Within DFT-r2SCAN, interstitial N in HfZrO4 (Cmmm) (remark: this charge state isn't settled) is found to have a nearest-neighbour N–Zr distance, charge state -5 of 2.12 Å.